Simulation summary

1. BiCu2K4Sb in Amm2, Sn_Sb defect, 1 in 4: r2SCAN (remark: doubtful) substitution energy 1.56 eV
2. stannite Cu2CdGeSe4 in I-42m, Mg substituting for Cu, 1 in 8: HSE06 (remark: doubtful: it includes the strain energy of another functional's geometry) substitution energy -0.73 eV
3. ScInO3 in R3, Sn substituting for In (site 1 of 2), 1 in 8: r2SCAN substitution energy 1.72 eV
4. dicobalt boride in I4/mcm, Zn_Co defect, 1 in 16: r2SCAN (remark: doubtful) substitution energy 0.78 eV